With r²SCAN, we obtain for the (10-11) surface plane of Rh5B4 (rhodium boride) (P6_3/mmc) (Rh-terminated, with Rh (out of RhB), B, B, B (out of RhB), Rh, B and Rh beneath) an outer atoms move out from slab middle (Rh) of -0.12 Å. With r²SCAN, we obtain for the (111) surface plane of Rh2CuGe (rhodium copper germanide) (Fm-3m) (terminated by a half-occupied layer of Ge, with Rh beneath) an outer atoms move out from slab middle (Ge) of -0.26 Å. With r²SCAN, we obtain for the (100) surface of LaPd3S4 (Pm-3n) (ending in half a plane of LaPd2 over PdS4) an outer atoms move out from slab middle (La) of -0.34 Å and an outer atoms move out from slab middle (Pd) of -1.23 Å. With r²SCAN, we obtain for the (110) surface plane of MnAlSi (manganese aluminum silicide) (I4mm) (MnAlSi-terminated, with MnAlSi beneath) an outer atoms move out from slab middle (Si) of 0.01 Å, an outer atoms move out from slab middle (Al) of 0.02 Å and an outer atoms move out from slab middle (Mn) of -0.06 Å. Calculations on the B1 zirconium nitride (100) surface (ZrN-terminated, with ZrN beneath) with r²SCAN yield an outer atoms move out from slab middle (Zr) of -0.12 Å and an outer atoms move out from slab middle (N) of 0.05 Å. With r²SCAN, we obtain for the NiSbF (021) surface (Pmmn) (NiSb-terminated, with 2 F beneath) an outer atoms move out from slab middle (Ni) of -1.74 Å and an outer atoms move out from slab middle (Sb) of -0.01 Å. With r²SCAN+rVV10, we obtain for the (001) surface of CdGa2SnAs4 (I-42m) (ending in half a plane of Ga over 2 As) an outer atoms move out from slab middle (Ga) of -1.23 Å. Calculations on the (0001) surface plane of CoNb3S6 (cobalt niobium sulfide) (P6_322) (terminated by a half-occupied layer of Co, with 3 S beneath) with r²SCAN yield an outer atoms move out from slab middle (Co) of -0.38 Å. Calculations on the kappa-alumina (010) surface (O-terminated, with a half-occupied layer of O and Al beneath) with r²SCAN yield an outer atoms move out from slab middle (O) of 0.07 Å. With r²SCAN, we obtain for the (101) surface plane of Ca2In intermetallic (Pnma) (Ca-terminated, with In and Ca beneath) an outer atoms move out from slab middle (Ca) of -0.15 Å. Calculations on the (20-1) surface of SrSn(PO4)2 (C2/c) (ending in half a plane of Sr over O) with r²SCAN yield an outer atoms move out from slab middle (Sr) of -0.75 Å. With r²SCAN, we obtain for the (10-10) surface plane of CaIn2 intermetallic (P6_3/mmc) (terminated by a half-occupied layer of Ca, with In beneath) an outer atoms move out from slab middle (Ca) of -0.42 Å. With r²SCAN, we obtain for the (100) surface plane of Mo2Si (molybdenum silicide) (I4/mcm) (Mo-terminated, with Si beneath) an outer atoms move out from slab middle (Mo) of -0.23 Å. With r²SCAN, we obtain for the (112) surface plane of CrFe2Rh intermetallic (I4/mmm) (CrFe2Rh-terminated, with CrFe2Rh beneath) an outer atoms move out from slab middle (Cr) of 0.04 Å, an outer atoms move out from slab middle (Rh) of -0.06 Å and an outer atoms move out from slab middle (Fe) of -0.02 Å. Calculations on the CdC10N2H8I2 (061) surface (Cmmm) (terminated by 2 H (out of CdC2N2H4), with 2 H, a half-occupied layer of C8I2, CdC2N2H2 (out of CdC2N2H4) and 2 H beneath) with r²SCAN+rVV10 yield an outer atoms move out from slab middle (H) of -0.27 Å. With r²SCAN+U, we obtain for the beta-chromium phosphate (010) surface (terminated by a half-occupied layer of Cr, with 2 O beneath) an outer atoms move out from slab middle (Cr) of -1.37 Å. Calculations on the (001) surface plane of BaCoRhGe2 (barium cobalt rhodium germanide) (I-4m2) (terminated by a half-occupied layer of Ba, with Ge beneath) with r²SCAN yield an outer atoms move out from slab middle (Ba) of -0.30 Å. With r²SCAN+rVV10, we obtain for the (20-1) surface of Ba3Cd2As4 (C2/m) (ending in half a plane of Ba over As) an outer atoms move out from slab middle (Ba) of -0.26 Å. With r²SCAN, we obtain for the (112) surface of Pd3S (Cmcm) (ending in Pd over S, Pd and 2 Pd) an outer atoms move out from slab middle (Pd) of -0.82 Å. With r²SCAN, we obtain for the (01-12) surface plane of SrCa2Ag2Al7 intermetallic (R-3m) (AgAl2-terminated, with Ca beneath) an outer atoms move out from slab middle (Ag) of -0.12 Å and an outer atoms move out from slab middle (Al) of -0.11 Å. Calculations on the (101) surface plane of BaNi2Ge2 (barium nickel germanide) (I4/mmm) (terminated by a half-occupied layer of Ba, with Ni beneath) with r²SCAN yield an outer atoms move out from slab middle (Ba) of -0.21 Å. Calculations on the (112) surface of α-CsHF2 (I4/mcm) (ending in F over Cs2H2F2) with r²SCAN yield an outer atoms move out from slab middle (F) of -0.48 Å. With r²SCAN+U, we obtain for the 2H-cuprous ferrite (10-10) surface (CuO2-terminated, with 2 Fe beneath) an outer atoms move out from slab middle (O) of -0.07 Å and an outer atoms move out from slab middle (Cu) of -0.13 Å. With r²SCAN, we obtain for the La5V3O7Se6 (001) surface (Pmmn) (Se-terminated, with 2 La beneath) an outer atoms move out from slab middle (Se) of 0.17 Å.